Simulation summary

Calculations on F guest atoms at the symmetric (10-11)[1-210] tilt boundary of hcp Ru (substituting for Ru, 7.6 solute atoms per nm²) with r²SCAN (remark: the solute changed the boundary's structure) yield a shortest fluorine-ruthenium distance of 2.16 Å, a shortest F–F interatomic distance of 2.70 Å, a Bader partial charge on the F solute of -0.70 e and a GB expansion along the plane normal, referenced to the clean GB of -0.10 Å.